Computed values

When rhombohedral CdIn₂SnO₆ in R3 (-1.5% uniaxial strain along [1-100]) is calculated with SevenNet-0 (machine-learned potential), the strain energy E_s is 1.360 meV/atom and the axial stress under uniaxial loading (tensile positive) is -2.148 GPa.

When tetragonal Ce₂Mn₂SiGe in P4mm is calculated with HSE06, the computed energy gap is 0.00 eV.

We ran HSE06 on orthorhombic Hg₂ZnSeTe₂ in Imm2 (at 3 GPa) and found that its computed energy gap is 0.50 eV.

When monoclinic Si₅C₃SnGe in Cm is calculated with r2SCAN (remark: doubtful: the cell and its end members may not have kept one structure), the ΔH_mix relative to Si₅C₃Ge₂ (Imm2) and Si₅C₃Sn₂ (Imm2) is 20.67 meV/atom.

We ran HSEsol on trigonal GaAl₅NAs₅ in P3m1 and found that its computed minimum direct band gap is 0.564 eV and its harmonic average of the effective mass of holes over crystal directions is 0.258 m0.

We ran HSE06 on hexagonal Ti₄AsN₂S in P6̄m2 and found that its ΔH_f is -1.55 eV/atom.

We ran SevenNet-0+D3(BJ) (machine-learned potential) on cubic CaIn₂O₄ in Fd3̄m and found that its cell volume per atom is 14.5 Å³/atom.

We ran LDA on rhombohedral CsCu₂BiCl₆ in R3̄ and found that its cell volume per atom is 30.5 Å³/atom.